First-principles data

crystal & space group & system & theory & theoretical band gap [eV] \\
\hline
ordered Sc0.75In0.125Al0.125N & Pmmm & +1.5% uniaxial strain along [100] & DFT (PBEsol) & 0.4 \\